Simulation summary

tetragonal TaW2Mo5 (space group I4/mmm, #139) by GGA-PBEsol -> electronic DOS in a window of about ±0.2 eV centered on the Fermi energy 0.490 states/eV per atom
orthorhombic Hf4N (space group Cmmm, #65) by HSE -> electronic DOS in a window of about ±0.2 eV centered on the Fermi energy 0.249 states/eV per atom
cubic Sr2AgAl (space group Fm-3m, #225) by HSEsol -> electronic DOS in a window of about ±0.2 eV centered on the Fermi energy 0.670 states/eV per atom, average Fermi velocity 5.418 10⁵ m/s
rhombohedral SrIrNiZn (space group R3m, #160) by HSE -> electronic DOS in a window of about ±0.2 eV centered on the Fermi energy 0.391 states/eV per atom, average Fermi velocity 5.592 10⁵ m/s
hexagonal Sc3Os3Ge2Si (space group P-62m, #189) by SCAN -> electronic DOS in a window of about ±0.2 eV centered on the Fermi energy 0.191 states/eV per atom
L10 MnNi by LDA -> electronic DOS in a window of about ±0.2 eV centered on the Fermi energy 0.974 states/eV per atom, average Fermi velocity 3.068 10⁵ m/s, spin polarization P close to the Fermi level -39.40 %, maximum site-projected spin moment 3.270 μB
Au6LiAg (space group Cmmm), +1.5% uniaxial strain along [010], other dimensions held by HSE -> electronic DOS in a window of about ±0.2 eV centered on the Fermi energy 0.236 states/eV per atom, strain energy 1.694 meV per atom, uniaxial normal stress (compression negative) 2.013 GPa
tetragonal Mg6LaTi (space group P4/mmm, #123) by LDA+SOC (remark: not the ground state) -> electronic DOS in a window of about ±0.2 eV centered on the Fermi energy 0.744 states/eV per atom, maximum site-projected spin moment 0.002 μB